DFT results

hybrid DFT (HSE06) run on Al1 N1, Zr substitutional on Al complexed with a Hf substitutional on Al, charge -1, spin 1/2, about Cs symmetry, nucleus: Al with 4 N at 1.88 to 1.90 Å, 5.41 Å from the atom with the most spin, mean of 2 alike (remark: the isotropic part lacks core polarization) finished: ²⁷Al isotropic hyperfine coupling constant = 7.96 MHz, b(²⁷Al) = (A_∥ − A_iso)/2 = 0.49 MHz
r²SCAN on HSE06 geometries run on α-Al2O3 (R-3c), Zn on Al's site next to interstitial H, charge -1, spin 1/2, about C3 symmetry, nucleus: Al with 6 O at 1.85 to 1.98 Å, 3.68 Å from the atom with the most spin, mean of 3 alike (remark: this charge is never the stable one; the isotropic part lacks core polarization) finished: ²⁷Al isotropic hyperfine coupling constant = 5.99 MHz, b(²⁷Al) = (A_∥ − A_iso)/2 = 0.67 MHz
r²SCAN on HSE06 geometries run on diamond (C), C interstitial complexed with substitutional Al, charge -2, spin 1/2, about Cs symmetry, nucleus: Al with 5 C at 1.80 to 2.04 Å, part of the defect, 2.4 Å from the atom with the most spin (remark: the isotropic part lacks core polarization) finished: ²⁷Al isotropic hyperfine coupling constant = 5.17 MHz, b(²⁷Al) = (A_∥ − A_iso)/2 = 1.09 MHz
PBEsol on HSE06 geometries run on A-type La2O3, Al substitutional on La complexed with an Al substitutional on La, charge +1, spin 1/2, about C1 symmetry, nucleus: Al with 4 O at 1.77 to 1.86 Å and 1 Al at 2.65 Å, part of the defect, 5.96 Å from the atom with the most spin (remark: the isotropic part lacks core polarization) finished: ²⁷Al isotropic hyperfine coupling constant = -0.13 MHz, b(²⁷Al) = (A_∥ − A_iso)/2 = 0.09 MHz